Crystal & observed & Method & E$_{form}$ [eV per atom] \\
\hline
orthorhombic CrB & formation enthalpy -75.31 kJ/mol (298 K) & PBEsol & -0.58 \\